DFT results

Task: estimate the transition-state theory on optB88-vdW//r²SCAN+rVV10 result for the reaction O-H* + MoO2Cl2 → O-MoO2Cl* + HCl at a full inhibitor layer of 1,2,4-triazole (bound by triazole + OH* → C2H2N3* + H2O; 2.7 per nm²), less one molecule per cell, on non-crystalline Al₂O₃ with 7.2 surface OH groups per square nanometer (1.11 nm² supercell, gas pressure 10 Pa) (remark: not checked against measurements; one patch of a glass that a learned potential made; the slab has a lower form; with estimated vibrations).
Answer: k_B T² d ln k/dT for the reaction from the adsorbed state at 400 °C 0.67 eV, log10 of the first-order rate constant for reaction of the adsorbed species, in s⁻¹, at 400 °C 8.2 and log10 of the reaction probability per surface collision at 400 °C 0.0

Q: What does DFT (r2SCAN) give for a Ni atom occupying a Ga lattice site (NiGa) in β-gallium(III) oxide (lowest-energy configuration for each charge state) (remark: not checked against measurements)?
A: The (+/0) donor level above the valence band is 0.78 eV, the dε(+1/0)/dP, referenced to the VBM is 16 meV/GPa and the ∂(E_CBM − ε(+1/0))/∂P is 29 meV/GPa.

Q: What does rev-vdW-DF2 give for HBr(ads) on NbSi₂(101̄2) with Si termination?
A: The ΔZPVE on adsorption is 0.02 eV, the adsorbate net charge from Bader charge analysis is -0.09 e, the adsorbate-induced work function change, one adsorbate per 1.53 nm² is 0.19 eV and the wavenumber of the stiffest harmonic adsorbate mode is 2094 1/cm.

Task: estimate the r²SCAN+rVV10 result for a C atom (in C12H15HfO; bonded to 3 C and Hf; one of 2 alike) of the adsorbed product of the step O-Hf(MeCp)2(OMe)* + H2O → O-Hf(MeCp)2(OH)* + MeOH (earlier: Hf(MeCp)2Me(OMe) binds at O-H and loses Me as CH4) on hydroxylated monoclinic HfO2(-111), with 2.3 terminal OH and 2.3 bridging OH per nm² (coverage 0.76 per nm²) (remark: the product may have lower forms).
Answer: C-C bond length (min) 1.41 Å, longest C–C bond length 1.49 Å, interatomic distance between bonded C and Hf atoms 2.56 Å and height above the topmost non-hydrogen atom of the adsorbate-free surface 2.6 Å

Q: What does ωB97X-V give for the transition state of the gas-phase reaction MoOCl4 + cyclo[CH2SiH2CH2SiH2] → MoO(CH2SiH2CH2SiH2Cl)Cl3 (singlet path; second reactant: a molecular model of a carbosilane ring of two Si; surface modeled: a low-k organosilicate)?
A: The modulus of the imaginary frequency ω‡ is 225 1/cm and the Hirshfeld fragment charge (first reactant) is -0.06 e.

Task: estimate the transition-state theory on rev-vdW-DF2//r²SCAN+rVV10 result for the reaction O-[C3H9Si]* + HfCl4 → O-HfCl3* + [C3H9Si]Cl at a full inhibitor layer of (dimethylamino)trimethylsilane (bound by SiMe3(NMe2) + H* → SiC3H9* + C2H7N; 2.7 per nm²), less one molecule per cell, on amorphous MoO3 with 4.1 OH per nm² (a model of molybdenum's native oxide) (1.46 nm² cell, gas at 10 Pa) (remark: not checked against measurements; one patch of a glass that a learned potential made; with estimated vibrations).
Answer: log10 of the net turnover frequency in s⁻¹ at 150 °C, neglecting competing reactions -9.1, log10 of the net turnover frequency in s⁻¹ at 250 °C, neglecting competing reactions -7.4 and log10 of the net turnover frequency in s⁻¹ at 350 °C, neglecting competing reactions -6.2

Task: estimate the DFT (r2SCAN) result for a Si dangling bond (backed by one Ge, one O and one Si) near the interface of SiO2 on Si0.5Ge0.5(001) strained to Si (0.7 Å into the Si0.5Ge0.5 from interface 2) (remark: one site in one model; one charge is only metastable; the same calculation in HSE06 failed its lab check on Si and SiC).
Answer: thermodynamic charge transition level ε(+1/0) referenced to the Si₀.₅Ge₀.₅ valence band maximum -0.12 eV and thermodynamic charge transition level ε(0/-1) referenced to the Si₀.₅Ge₀.₅ valence band maximum 0.64 eV

Task: estimate the harmonic transition-state theory on optB88-vdW//rev-vdW-DF2 result for the elementary step BBB* + * → B2* + B* on NiSi₂(111) with Si termination (remark: the same calculation in rev-vdW-DF2 missed its lab check on barriers; the surface itself rearranges).
Answer: log10 of the rate constant of the forward reaction in s⁻¹ at 200 °C 3.6, log10 of the rate constant of the forward reaction in s⁻¹ at 300 °C 5.3 and log10 of the rate constant of the forward reaction in s⁻¹ at 400 °C 6.6

Q: What does ωB97X-D3(BJ) give for the gas-phase reaction Hf(CH3O)(MeCp)2(CH3) + cyclo[NHSiH2NHSiH2] → Hf(cyclo[NSiH2NHSiH2])(CH3O)(MeCp)2 + CH4 (second reactant: a molecular model of a silazane ring of two Si; surface modeled: silicon nitride)?
A: The reacting Hf-C bond length in reactant 1 is 2.27 Å, the MBO of the reacting Hf–C bond in reactant 1 is 1.07 and the Hirshfeld charge q_Hf in reactant 1 is 0.56 e.

Q: What does LAK on r²SCAN+rVV10 geometries give for As-doped 2H-MoSe₂ (P63/mmc) with 1.56% of Se sites substituted (5.0×10²⁰ cm⁻³) (layered bulk crystal, periodic neutral dopants, pristine r2SCAN+rVV10 cell, no SOC) (remark: not checked against measurements)?
A: The v_doped/v_undoped (band velocity at the Fermi surface, supercell folding corrected) is 0.93, the retained spectral weight (unfolded band, Fermi surface) is 77 %, the proportion of the band's wavefunction weight on As sites at E = E_F is 4.5 % and the host band weight on the substitution site before doping (at the Fermi surface) is 0.5 %.

Task: estimate the r²SCAN molecular dynamics result for one impact of a neutral 25 eV Ar atom on rearranged form of amorphous SiO2 with F (incident along the normal, aimed at a point 0.1 Å from the middle of the widest gap between the top atoms, on a line that passes 1.84 Å from F 0.5 Å below the top and 1.56 Å from O 1.2 Å below the top, slab at 0 K, depths below the host's highest atom, negative above it) (remark: the total energy wasn't well conserved; one trajectory, not a mean; a learned potential made the glass).
Answer: projectile kinetic energy at 39.8 fs 17.54 eV, projectile kinetic energy at 47 fs 14.98 eV, projectile kinetic energy at 55.6 fs 6.56 eV, projectile kinetic energy at 118 fs 0.63 eV, projectile kinetic energy at 224.2 fs 0.68 eV and projectile kinetic energy at 335.9 fs 0.55 eV

Q: What does DFT (r2SCAN) give for an O atom (bonded to 1 Ga and 2 Zn; 2.72 Å from the defect) at an O vacancy (charge 0; the missing O was bonded to 1 In, 1 Ga and 2 Zn; nearest metals Ga at 1.7 Å, Zn at 1.8 Å, Zn at 2.3 Å, In at 2.4 Å and Zn at 3.2 Å) in glassy InGaZnO₄ (remark: not checked against measurements; a learned potential made the glass; with the core hole its sign may differ)?
A: The initial-state O 1s core-level shift (CLS) from the mean O binding energy in the defect-free film is -0.88 eV and the initial-state chemical shift of the O 1s XPS binding energy from the same atom's defect-free value is -0.16 eV.

Q: What does HSE06 on r²SCAN geometries give for an O atom (bonded to 3 In and 1 Zn; 2.91 Å from the defect) at an O vacancy (charge 0; the missing O was bonded to 3 In and 1 Zn; nearest metals In at 1.8 Å, Zn at 2.4 Å, In at 2.6 Å, In at 2.7 Å and In at 3.0 Å) in amorphous In-Zn-O with In:Zn = 5:1 (remark: such values missed their lab check; a learned potential made the glass; it may ionize in a larger cell)?
A: The ¹⁷O quadrupole coupling constant (C_Q) is 1.25 MHz.

Q: What does PBEsol ΔSCF on r²SCAN+rVV10 geometries give for a Mo atom (in MoO2; bonded to 2 O, and to 2 O of the surface) of the adsorbed product of the step O-H* + O-MoO2Cl* → (O)2MoO2* + HCl (earlier: MoO2Cl2 binds at O-H and loses Cl as HCl) on Si(100)-(2×1) with one OH and one H coadsorbed on each dimer in a non-alternating arrangement along the row (at a coverage of 0.85/nm²) (remark: its lab check passed, but had no case like this; its calibration, in a metal, may not carry over; the product may have lower forms; less sure, as electrons probably drifted into a level that the hole pulls down; functionals disagree widely; less sure for a transition metal in a compound)?
A: The Mo 3d5/2 XPS binding energy referred to the vacuum level of the surface before adsorption and calibrated to a single measured peak is 235.69 eV.

Task: estimate the LAK on r²SCAN geometries result for an O atom (bonded to 2 Ga and 1 Zn at 1.86 to 2.07 Å) in amorphous In-Ga-Zn oxide (In:Ga:Zn = 4:2:3) (defect-free, quenched sample 2) (remark: such values missed their lab check; a learned potential made the glass; the sign means little, as η is near 1).
Answer: ¹⁷O quadrupole coupling constant (C_Q) 4.43 MHz

Task: estimate the B2GP-PLYP-D3(BJ)//ωB97X-D3(BJ) result for dissociative electron capture by gaseous GeHF₂Cl to give GeF₂Cl + H⁻ (remark: not checked against measurements).
Answer: thermochemical threshold at 0 K 2.95 eV